Simulation summary

cubic boron phosphide, Sb substitutional on B (Sb_B), charge +2; DFT-PBEsol (remark: from a small supercell, whose images affect the defect strongly); Sb–P distance to the 4 nearest P neighbors: 2.34 Å; force constant k of the Sb–P stretch (4 nearest P atoms): 15.4 eV/Å²